Computed values

ordered Mg$_{0.25}$Cd$_{0.75}$O (Pm) / DFT (r2SCAN) / avg. distance from Cd to its 4 NNs 2.200 angstrom